DFT results

[r2SCAN molecular dynamics] amorphous HfO2 with 6.7 OH per nm², then modified (OH replaced by Cl: 5.0 per nm²), recoil ejection of Cl from the surface, kick along the outward normal to the Cl atom, which has 3 Cl-Hf bonds to the surface and lies 2.01 Å below the highest atom, 1.19 nm² cell at 0 K (remark: not checked against measurements; the fragment may still share charge with the slab where its flight was stopped; a learned potential made the glass): est. post-escape outward K.E. of Cl (recoil energy 7.69 eV) = 0.34 eV